DFT results

We ran r²SCAN+rVV10 on MnSb2Se5 (P63/mmc) and found that its magnetic moment per atom is 0.00 μB/atom. We ran r²SCAN+rVV10 on Be(PF6)F (R-3) and found that its magnetic moment per atom is 0.00 μB/atom. We ran r2SCAN on MgB12H9 (C2/m) and found that its magnetic moment per atom is 0.00 μB/atom. When SrCo2GeO6 (C2/m) is calculated with r²SCAN+U, the magnetic moment per atom is 0.00 μB/atom.